First-principles data

magnesium cadmium zinc telluride (Mg2CdZn2Te5) [No. 44], (010) slab, film thickness 6.7 Å | GGA-PBEsol | surface formation energy 0.35 J m⁻²
ZrO2 [P42/nmc], (100) surface, 5.4 Å film | GGA-PBEsol | surface formation energy 1.76 J m⁻²; vs lab value: ZrO2 (tetragonal, P42/nmc): mean surface energy = 0.9 J/m² (powder, nanostructure, surface enthalpy, nanocrystalline, area from XRD crystallite size, oxide melt solution calorimetry)
Ag-Pb compound AgPb [No. 221], (110) slab, film thickness 15.5 Å | DFT-LDA (remark: doubtful: it includes the strain energy of another functional's geometry) | surface formation energy 0.68 J m⁻²
A-type yttria, (11-20) slab, film thickness 3.6 Å | GGA-PBE (remark: doubtful: it includes the strain energy of another functional's geometry) | surface formation energy 1.14 J m⁻²; vs lab value: Y2O3 (cubic, Ia-3): mean surface energy = 1.66 J/m² (surface enthalpy)
In3Ga2PAs4 [Imm2], (100) surface, 8.4 Å film | PET-OMAD-S (machine-learned potential) | surface formation energy 0.56 J m⁻²
TaGeSi [No. 43], (010) slab, film thickness 4.4 Å | PET-OMat-S (machine-learned potential) | surface formation energy 1.67 J m⁻²
Si2CGe [No. 160], (11-20) slab, film thickness 3.5 Å | PET-OMat-S (machine-learned potential) | surface formation energy 0.50 J m⁻²
ordered Hf0.75Zr0.25N [No. 44], (100) slab, film thickness 6.3 Å | MACE-MPA-0 (machine-learned potential) | surface formation energy 2.15 J m⁻²
wurtzite cadmium telluride [No. 186], (11-20) slab, film thickness 11.5 Å | PBE+D3(BJ) (remark: doubtful: it includes the strain energy of another functional's geometry) | surface formation energy 0.35 J m⁻²
TiAs [P63/mmc], (11-20) surface, 3.6 Å film | GGA-PBE | surface formation energy 0.91 J m⁻²
TiRuO4 [Cmmm], (010) surface, 10.0 Å film | SevenNet-0 (machine-learned potential) | surface formation energy 0.66 J m⁻²
face-centered tetragonal indium, (100) slab, film thickness 5.0 Å | DFT-LDA (remark: doubtful: it includes the strain energy of another functional's geometry) | surface formation energy 0.63 J m⁻²; vs lab value: In (I4/mmm): mean surface energy = 0.63 J/m² (generally measured just below melting point)
Ga2AlP2As [No. 156], (11-20) slab, film thickness 5.9 Å | RPBE (remark: doubtful: it includes the strain energy of another functional's geometry) | surface formation energy 0.67 J m⁻²
GaAl3PAs3 [No. 160], (11-20) slab, film thickness 10.0 Å | PET-OMAD-S (machine-learned potential) | surface formation energy 0.79 J m⁻²
WC-type MoN [P-6m2], (11-20) surface, 4.3 Å film | GGA-PBEsol | surface formation energy 2.37 J m⁻²
potassium sodium selenide (KNaSe) [No. 216], (110) slab, film thickness 10.3 Å | r²SCAN | surface formation energy 0.23 J m⁻²
Ga4Al2Sb3As3 [No. 8], (010) slab, film thickness 12.5 Å | PET-OMAD-S+D3(BJ) (machine-learned potential) | surface formation energy 0.82 J m⁻²
yttrium scandium nitride (YSc4N5) [No. 12], (100) slab, film thickness 4.7 Å | GGA-PBE | surface formation energy 3.03 J m⁻²
L12-ordered Fe3Pd, (111) slab, film thickness 6.4 Å | SevenNet-l3i5 (machine-learned potential) | surface formation energy 1.69 J m⁻²
InGaAlBSb4 [No. 8], (010) slab, film thickness 6.4 Å | DFT-LDA (remark: doubtful: it includes the strain energy of another functional's geometry) | surface formation energy 0.52 J m⁻²
wurtzite aluminum nitride, (10-10) slab, film thickness 8.1 Å | GGA-PBEsol (remark: doubtful: it includes the strain energy of another functional's geometry) | surface formation energy 2.25 J m⁻²
Ni3Te2 [P21/m], (010) surface, 5.6 Å film | r²SCAN (remark: doubtful: it includes the strain energy of another functional's geometry) | surface formation energy 0.81 J m⁻²
Ni2GeSi [P21/m], (001) surface, 11.3 Å film | GGA-PBEsol | surface formation energy 1.65 J m⁻²
niobium rhenium silicide (NbReSi4) [No. 12], (100) slab, film thickness 15.9 Å | PET-OMat-S (machine-learned potential) | surface formation energy 1.79 J m⁻²
NaLiSiH6 [No. 216], (110) slab, film thickness 5.0 Å | DFT-LDA (remark: doubtful: it includes the strain energy of another functional's geometry) | surface formation energy 0.48 J m⁻²
chalcopyrite silver indium diselenide, (110) slab, film thickness 6.6 Å | PBEsol+D3(BJ) (remark: doubtful: it includes the strain energy of another functional's geometry) | surface formation energy 0.53 J m⁻²
Cu-Al compound CuAl7 [No. 47], (110) slab, film thickness 9.1 Å | MACE-MPA-0 (machine-learned potential) | surface formation energy 0.73 J m⁻²
Cu3Au-type Pt3Zn, (111) slab, film thickness 11.2 Å | MACE-MPA-0 (machine-learned potential) | surface formation energy 1.46 J m⁻²
InGaAsSb [No. 160], (11-20) slab, film thickness 6.4 Å | PET-OMAD-S (machine-learned potential) | surface formation energy 0.41 J m⁻²
hafnium orthosilicate [No. 141], (110) slab, film thickness 4.7 Å | PET-OMat-S+D3(BJ) (machine-learned potential) | surface formation energy 1.53 J m⁻²
Ru-Co-Al compound RuCoAl4 [No. 166], (11-20) slab, film thickness 6.1 Å | PET-OMat-S (machine-learned potential) | surface formation energy 1.42 J m⁻²
3R-CuRhO2, (10-10) slab, film thickness 5.3 Å | GGA-PBEsol | surface formation energy 1.67 J m⁻²